DFT results

At the r2SCAN level, an excess carbon atom in a-Ta50C25N25 (mean over cells, at the most stable site) (remark: a most stable site has a host atom moved to another place, and a lower one may have been missed; a learned potential made the glass) shows a d_min(C–host) of 1.91 Å and a first-shell coordination number of C of 6.